amorphous SiO2 with 4.1 OH per nm², band of the torsion of OH bonded to Si (one mode per cell) at the reacting site after the step O-H* + O-MoOCl3* → (O)2MoOCl2* + HCl (earlier: MoOCl4 binds at O-H and loses Cl as HCl), 1.5 nm² cell; r²SCAN+rVV10 (remark: not checked against measurements; one small patch, and a learned potential made the glass; the product may have lower forms; less sure, as it couples to atoms that were held); IR intensity per cell with the field normal to the surface 17 km/mol
β-Si₃N₄(0001) covered with NH₂ (6.0 nm⁻²) and NH (6.0 nm⁻²), band of the antisymmetric Si-N stretch of N bonded to Hf and two Si (one mode per cell) at the reacting site after the step N-H* + HfI4 → N-HfI3* + HI, 1.5 nm² cell; DFT-PBEsol (remark: not checked against measurements; the product may have lower forms; rough, from few k-points); infrared band strength per cell, summed over the two in-plane axes 400 km/mol
ZrO₂(1̄11) (monoclinic, clean surface), band of the symmetric C-H stretch of CH3 bonded to Si (3 modes per cell) at the reacting site after the step SiMe3(NMe2) → SiMe3* + NMe2*, 1.3 nm² cell; r²SCAN+rVV10 (remark: not checked against measurements; the product may have lower forms); IR intensity per cell with the field normal to the surface 0.6 km/mol
hydroxylated m-HfO₂(1̄11) (2.3 terminal OH and 2.3 μ-OH per nm²), band of the Hf-O stretch of OH bonded to two Hf (mixed with the bend of OH bonded to two Hf; the higher in wavenumber of 2 such; one mode per cell) at the reacting site before the step O-H* + O-Hf(OH)3* → (O)2Hf(OH)2* + H2O (earlier: HfCl4 binds at O-H and loses Cl as HCl, then H2O replaces the grafted group's Cl with OH, releasing HCl (three times)), 1.3 nm² cell; r²SCAN+rVV10 (remark: not checked against measurements; less sure, as it couples to atoms that were held); IR intensity per cell with the field normal to the surface 27 km/mol
OH-terminated amorphous InGaZnO₄ (6.9 OH nm⁻²), band of the bend of OH bonded to Ga and In (the higher in wavenumber of 2 such; one mode per cell) at the reacting site before the step O-H* + O-HfCl3* → (O)2HfCl2* + HCl (earlier: HfCl4 binds at O-H and loses Cl as HCl), 1.2 nm² cell; DFT-PBEsol (remark: not checked against measurements; one small patch, and a learned potential made the glass); IR intensity per cell with the field normal to the surface 8.8 km/mol
bare Al(111), band of the umbrella of CH3 bonded to Si (3 modes per cell) at the reacting site before the step SiMe3* → SiMe2* + Me* (earlier: SiMe3(NMe2) dissociates at its bond to NMe2), 1.1 nm² cell; rev-vdW-DF2 (remark: not checked against measurements); IR intensity per cell with the field normal to the surface 4.8 km/mol
Mo(110) (clean), band of the Al-C stretch of CH3 bonded to Al (one mode per cell) at the reacting site after the step AlHMe2 → AlMe2* + H*, 1.1 nm² cell; DFT-PBEsol (remark: not checked against measurements; the product may have lower forms); IR intensity per cell with the field normal to the surface 12 km/mol
clean MgO(100), band of the antisymmetric deformation of CH3 bonded to Mg and Si (mixed with the antisymmetric deformation of CH3 bonded to N; antisymmetric deformation of CH3 bonded to Si; 3 modes per cell) at the reacting site after the step SiMe3(NMe2) → SiMe3* + NMe2*, 1.4 nm² cell; r²SCAN+rVV10 (remark: not checked against measurements; the product may have lower forms); IR intensity per cell with the field normal to the surface 3.0 km/mol
otherwise H-covered Ge(110), band of the Si-H stretch of SiH bonded to Ge (mixed with the Ge-H stretch of GeH bonded to three Ge; one mode per cell) at the reacting site after the step SiH3* → SiH* + H2(g) (at two bonded surface atoms (Ge-SiH3 and Ge-H)), 1.4 nm² cell; r²SCAN+rVV10 (remark: not checked against measurements; the product may have lower forms); IR intensity per cell with the field normal to the surface 0.2 km/mol
OH-terminated amorphous Al₂O₃ (7.2 OH nm⁻²), band of the O-H stretch of hydrogen-bonded OH bonded to two Al (the lower in wavenumber of 2 such; one mode per cell) at the reacting site before the step O-H* + HfCl4 → O-HfCl3* + HCl, 1.1 nm² cell; DFT-PBEsol (remark: not checked against measurements; one small patch, and a learned potential made the glass; other bonds also changed, which the equation doesn't show; rough, from few k-points); infrared band strength per cell, summed over the two in-plane axes 1400 km/mol
Si(001)-(2×1) slab with the remaining surface sites passivated by hydrogen, band of the Ge-H stretch of GeH bonded to three Si (one mode per cell) at the reacting site before the step Br* + H* → HBr(g) (at neighbouring atoms of two dimers in one row (Ge-Br and Ge-H)), 2.4 nm² cell; DFT-PBEsol (remark: not checked against measurements; rough, from few k-points); infrared band strength per cell, summed over the two in-plane axes 30 km/mol
Ru(0001) (clean), band of the rock of CH3 bonded to C (the 2nd highest in wavenumber of 5 such; 2 modes per cell) at the reacting site after the step SiH3(NiPr2) → SiH3* + NiPr2*, 1.0 nm² cell; rev-vdW-DF2 (remark: not checked against measurements; the product may have lower forms); IR intensity per cell with the field normal to the surface 2.4 km/mol
W(110) (clean), band of the Ru-C stretch of C bonded to O, Ru and two W (the lower in wavenumber of 2 such; one mode per cell) at the reacting site after the step Ru(dmbd)(CO)3 → Ru(dmbd)(CO)2* + CO* (dmbd = 2,3-dimethylbutadiene), 1.1 nm² cell; rev-vdW-DF2 (remark: not checked against measurements; the product may have lower forms); IR intensity per cell with the field normal to the surface 0.7 km/mol
Rh(111) (clean), band of the in-plane vibration of H bonded to three Rh (the higher in wavenumber of 2 such; one mode per cell) at the reacting site before the step Et* + H* → C2H6 (earlier: C2H6 dissociates at a bond to H), 1.0 nm² cell; rev-vdW-DF2 (remark: not checked against measurements); IR intensity per cell with the field normal to the surface 0.0 km/mol
hydroxylated hexagonal La₂O₃(0001) surface with 10.0 OH/nm², band of the O-H stretch of weakly hydrogen-bonded OH bonded to Hf and two La (one mode per cell) at the reacting site before the step O-HfCl3* + H2O → O-HfCl2(OH)* + HCl (earlier: HfCl4 binds at O-H and loses Cl as HCl), 1.2 nm² cell; DFT-PBEsol (remark: not checked against measurements; one of several forms of this termination); IR intensity per cell with the field normal to the surface 18 km/mol
AlN(101̄0) with 1 ML NH₂ atop surface Al and 1 ML H atop surface N (one per site), band of the rock of NH2 bonded to Al (mixed with the wag of NH2 bonded to Al; the higher in wavenumber of 2 such; one mode per cell) at the reacting site after the step N-H* + HfCl4 → N-HfCl3* + HCl, 0.9 nm² cell; rev-vdW-DF2 (remark: not checked against measurements; the product may have lower forms); IR intensity per cell with the field normal to the surface 0.7 km/mol
sphalerite-type ZnS(110) with a 2:1 mix of molecular and dissociated (SH + H) H₂S, totaling one molecule per surface Zn, band of the bend of SH bonded to Hf and Zn (the 3rd highest in wavenumber of 4 such; one mode per cell) at the reacting site after the step S-H* + HfCl4 → S-HfCl3* + HCl, 1.2 nm² cell; DFT-PBEsol (remark: not checked against measurements; the product may have lower forms); IR intensity per cell with the field normal to the surface 0.2 km/mol